Computed values

| Compound | Space group | Functional | Softest optical mode frequency at q = 0 (negative if unstable) [cm-1] |
|---|---|---|---|
| Al2Ga2B3N7 | Imm2, no. 44 | SevenNet-0 (machine-learned potential) | 112.4 |